Calculated properties

PdAuAg6 (P4/mmm)
functional: EAM (force field)
remark: without LO-TO splitting
highest-frequency Γ mode without LO–TO splitting: 180 cm⁻¹

HfTi2CN2 (P3m1)
functional: DFT (PBE)
N(E) within ~0.2 eV of EF: 0.363 states/eV per atom

CuAl2-type Zr2Ni, -3% strain applied along the [100] axis
functional: DFT (PBE)
N(E) within ~0.2 eV of EF: 1.075 states/eV per atom
ΔE vs. the undeformed cell: 3.509 meV per atom
uniaxial stress (tension positive): -1.968 GPa

CsPbClI2 (Pmmm)
functional: DFT (PBE)
lowest q = 0 optical phonon frequency ν_opt (minus sign if imaginary): -36.81 cm⁻¹

TaNbO5 (Pm), ε_biax = -1.6% in the (001) plane
functional: DFT (PBEsol)
lattice parameter a: 3.777 Å
cell length b: 3.791 Å
unit cell dimension c: 6.844 Å
ρ: 6.238 g/cc
avg. NN distance rNN: 1.899 Å
shortest Nb–neighbor distance in the first coordination shell: 1.868 Å

3R-MoSe2 (R3m)
functional: DFT (LDA)
calculated direct gap Eg,dir: 1.589 eV
expt.: MoSe2 (P63/mmc): smallest direct gap 1.55 eV (single crystal, 300 K, A exciton transition energy, exciton binding not added, piezoreflectance)

InGaScN3 (I4mm)
functional: MACE-MPA-0 (machine-learned potential)
E_form: -0.5 eV per atom

cubic LaAlO3 (Pm-3m)
functional: DFT (PBEsol)
lattice parameter a: 3.771 Å
ρ: 6.622 g/cc
avg. NN distance rNN: 2.042 Å
d_min(Al–any atom): 1.886 Å
expt.: a = 3.791 Å (cubic perovskite); LaAlO3 (pseudocubic perovskite, R-3c): density 6.51 g/cm³ (single crystal, 298 K)

V2SbTe (P-6m2), on the lattice of Cr2SbTe
functional: DFT (PBEsol)
net magnetic moment μ: 0.9 μB per atom

Hf2ZrSnO8 (P1)
functional: DFT (r2SCAN)
calculated direct gap Eg,dir: 4.224 eV

Zn2SSe (P3m1), ε_biax = +2% in the (0001) plane
functional: HSE06@PBE
calculated Eg: 2.5 eV

SnSe, ultrathin sheet, biaxial strain ε∥ = +2.4%
functional: DFT (PBEsol)
electron affinity χ: 3.6 eV